First-principles data

NaCl-type LaP, temperature: 300 / DFT (PBEsol) / thermopower of the undoped material at 300 K agreed on by both scattering models: -29 μV/K
Sb₂SeCl [R3̄m, rhombohedral], temperature: 300 / r2SCAN meta-GGA / thermopower of the undoped material at 300 K agreed on by both scattering models: -61 μV/K
Li₂TbAl [Fm3̄m, cubic], temperature: 300 / DFT (PBEsol) / thermopower of the undoped material at 300 K agreed on by both scattering models: -10 μV/K
Bi2Sb2Se3 [R-3m], temperature: 300 / r2SCAN meta-GGA / thermopower of the undoped material at 300 K agreed on by both scattering models: -15 μV/K